DFT results

- AlCo4Fe2PdPt8 (P4/mmm): r²SCAN density 15.31 g/cm^3, E_hull (compound itself excluded from the hull) 42 meV/atom, E_coh per atom 5.41 eV/atom, total DOS at the Fermi energy 0.62 per eV per atom
- C16Ca4Hg2KTl (P-3m1): r2SCAN+rVV10 area-weighted mean surface energy from the Wulff construction 0.69 J/m2, fraction of the Wulff shape covered by the predominant {hkl} family 71 %, flatness of the equilibrium crystal habit 4.99, crystal elongation from the Wulff construction 1, Wadell sphericity of the Wulff polyhedron 0.61
- Cs2Mg2O12S3 (P2_13): r²SCAN formation energy from the elements -2.11 eV/atom
- YScO3 (Pnma): r²SCAN cell volume per atom 12.3 Å³/atom
- lutetium hafnium tungsten silicide (Lu2Hf2WSi4) (Pnma): r²SCAN bulk modulus B0 143 GPa
- lanthanum beryllium oxide (La2BeO4) (Pnma): HSE06 theoretical electronic band gap 5.25 eV
- Ni3CoTe8 (P-3m1): r2SCAN+rVV10 total magnetic moment per atom 0.00 μB/atom
- KHg4Ga5Se6S6 (P1), (1-10) surface: r²SCAN E_surf 0.35 J/m2